First-principles data

Within r²SCAN+rVV10, the reaction O-Si(SiCl3)Cl2* + H2O2 → O-Si(SiCl3)Cl(OOH)* + HCl (co-reactant's ligand exchange; following O-H* + Si2Cl6 → O-Si(SiCl3)Cl2* + HCl; the grafted Si is bonded to one O of the surface; SiCl3 = trichlorosilyl) on α-cristobalite SiO2(101) surface with 4.9 single silanol groups/nm² (1.63 nm² surface cell) (remark: not checked against measurements) is found to have an adsorption energy before reaction (negative if bound) of -0.72 eV, a reaction energy (from the separated reactants to the separated products) of -0.09 eV, a reaction energy (from the separated reactants to the separated products, at the best site found) of -0.28 eV, a reaction energy (from the separated reactants to the adsorbed products, before desorption) of -0.51 eV and a desorption energy of the gaseous product of 0.42 eV.

The etch step (*Ge)3GeBr + HBr(g) → (*Ge)2GeBr2 + *GeH (HBr breaking the Ge-Ge back bond) on Ge(111) with a monolayer of H (one on each outermost Ge atom) (1.25 nm² supercell) was studied in RPBE//r²SCAN+rVV10 (remark: not checked against measurements), where its adsorption energy before reaction (negative if bound) equals 0.01 eV and its reaction energy (from the separated reactants to the product) equals 1.07 eV.